Computed values

[r2SCAN+rVV10] hydroxylated monoclinic-phase ZrO2(-111) slab with 2.3 on-top OH, 2.3 bridging OH and 2.3 H2O per nm², reaction O-H* + SiH2(NEt2)2 → O-SiH2(NEt2)* + HNEt2 (first ligand exchange), lateral cell area of 1.33 nm²: r(Si-O), bond formed, in the product geometry = 1.61 Å
[r2SCAN on PBEsol geometries] rhodium metal in No. 225, random substitution of rhodium by fluorine, 12.0 defects per 100 lattice sites (remark: the lattice partly rebuilt itself on relaxing): N(EF) = 1.2 states/(eV atom)
[DD-r2SCAN] zinc blende ZnS, chlorine-silver pair (ClS–AgZn), charge-state-specific ground-state geometry (remark: not checked against measurements): transition level ε(+/0) measured from the VBM = 0.38 eV, ∂(ε(+1/0) − E_VBM)/∂P = -9 meV/GPa, pressure coefficient of the energy separation from the (+1/0) level up to the CBM = 70 meV/GPa
[GGA-PBEsol] perovskite-phase KNbO3, (110) epilayer, biaxial strain 0%, SG R3m, pseudocubic a ≤ b, single domain, T = 0 K, const. strain (remark: the same calculation in r2SCAN+rVV10 missed its lab check; the cell is polar, so this may be a frozen ferroelectric's response; one mode may be slightly unstable): out-of-plane dielectric constant between fields of ±1 MV/cm = 37.4, polarisation response to a 1 MV/cm field normal to the film, in the less polarisable sense = 2.93 μC/cm2, stored energy density U (E = 1 MV/cm, out of plane, stiffer polarity) = 1.42 J/cm³
[rev-vdW-DF2] atomic Cl adsorbate on the Si termination of Mo3Si(110) after preadsorption of Br to an areal density of 7.4 atoms/nm², lateral cell area: 1.35 nm²: smallest bond length between Cl of the adsorbate and Si of the surface = 2.12 Å
[DD-PBE0 on HSE06 geometries] bixbyite indium(III) oxide in No. 206, nitrogen-aluminum pair (NO–AlIn), S = 1/2 center of charge 0 and roughly C1 symmetry, on the In site coordinated by 6 O at 2.18 Å on average: total net spin on aluminum atoms = -0.01 electrons, total net spin on indium atoms = 0.01 electrons, total net spin on nitrogen atoms = 0.82 electrons, total net spin on oxygen atoms = 0.18 electrons
[LAK on r2SCAN geometries] hexagonal SiC (4H, P6₃mc) containing 7.6×10²⁰ Mg atoms/cm³ in place of 1.56% of the C atoms, neutral charge state, periodic dopant images, hexagonal site coordinated by 4 Si, cell held at the pristine r2SCAN lattice, point symmetry m (Cs), SOC neglected (remark: not checked against measurements; another form is close in energy, and other methods may prefer it): VBM shift upon doping, with host-core alignment = -0.086 eV, Bloch character retained by the valence band edge = 89 %, projection of the VBM state onto Mg = 0.2 %, VB edge exchange splitting (minority spin minus majority spin) = 0.019 eV, CBM energy of the doped crystal relative to the pristine CBM, after alignment at the host cores = 0.084 eV, Bloch character retained by the conduction band edge = 84 %
[r2SCAN-D4//ωB97X-D3(BJ)] gas-phase dissociation TeH(NEt2) → TeH + NEt2 (remark: not checked against measurements): bond dissociation energy (BDE) at 0 K = 1.40 eV